Calculations on InZn<sub>3</sub>Y<sub>4</sub> in R-3m (-2% biaxial strain in the (11-20) plane) with PBEsol yield a volume of 22 Å^3/atom. Calculations on Be<sub>4</sub>CsSb<sub>3</sub> in P4/mmm with SevenNet-0 (machine-learned potential) (remark: without LO-TO splitting) yield a highest optical phonon frequency at Γ of 433 cm-1. Calculations on CrW<sub>2</sub>Te<sub>4</sub>Se<sub>2</sub> in P3m1 with rev-vdW-DF2 yield a net spin moment of 0.2 Bohr magnetons per atom. Calculations on LaNiAs2 in P4/nmm (+2% biaxial strain in the (001) plane) with r2SCAN yield a volume of 21 Å^3/atom.